Computed values

compound  theory  remark  valence band offset of ZrSe2 with respect to MoSSe [eV]
bilayer with MoSSe on top of ZrSe2  r2SCAN+rVV10 with HSE06 band edges  this method failed a lab check: barrier for holes  -0.355